Simulation summary

Compound & Case & Functional & Effective coordination number of Si & Mean bond length of Si [Å] & Effective coordination number of Zr & Mean bond length of Zr [Å] & Effective coordination number of O & Mean bond length of O [Å] \\
\hline
ZrO2:Si (6.25 cat%) in the monoclinic P21/c phase & polar-phase (001) in-plane lattice, ε∥ = +2%, this phase in its lowest-energy epitaxial orientation, single quasirandom Zr30Si2O64 supercell & r2SCAN+rVV10 & 4.4 & 1.719 & 6.4 & 2.133 & 3.0 & 2.084 \\